Computed values

With HSE06 on r2SCAN geometries, we obtain for an O atom (bonded to 1 In, 1 Ga and 2 Zn; 2.61 Å from the defect) at an O vacancy holding one H (charge -1; as H on metal; the missing O was bonded to 2 Ga and 1 Zn; nearest metals Ga at 1.4 Å, Ga at 1.4 Å, Zn at 1.9 Å, Ga at 3.8 Å and In at 3.8 Å) in low-density a-InGaZnO4 (ρ = 5.24 g/cm³) (remark: such values missed their lab check; a learned potential made the glass; metals trap two of the electrons, and in HSE06 such forms are almost never as stable as charge +1) a C_Q (e²qQ/h) of ¹⁷O of 2.57 MHz.